Calculated properties

CaMgCd4 intermetallic (C2/m, No. 12) by DFT-r2SCAN → mean Bader basin volume (Ca) 15.2 Å³, mean Bader basin volume (Mg) 8.9 Å³, mean Bader basin volume (Cd) 29.6 Å³
Sr2LaCu6 intermetallic (P6/mmm, No. 191) by DFT-r2SCAN → mean Bader basin volume (Sr) 19.3 Å³, mean Bader basin volume (La) 23.9 Å³, mean Bader basin volume (Cu) 21.9 Å³
barium cadmium chloride (BaCdCl4) (P4/nbm, No. 125) by r²SCAN+rVV10 → mean Bader basin volume (Ba) 25.9 Å³, mean Bader basin volume (Cd) 17.9 Å³, mean Bader basin volume (Cl) 31.6 Å³
Hf3Ni8Cu intermetallic (R3m, No. 160) by DFT-r2SCAN → mean Bader basin volume (Hf) 13.2 Å³, mean Bader basin volume (Ni) 12.7 Å³, mean Bader basin volume (Cu) 13.3 Å³